DFT results

Compound & Symmetry & Case & Theory & Remark & Surface energy per unit area [J/m^2] \\
\hline
C2 O1 Ti3 (010) & C2/m, monoclinic & 9.1 Å film & GGA-PBEsol & - & 2.69 \\
ordered Ba$_{0.5}$Ca$_{0.5}$S (11-20) & P6$_3$/mmc, hexagonal & 6.2 Å film & LDA & doubtful: it includes the strain energy of another functional's geometry & 0.87 \\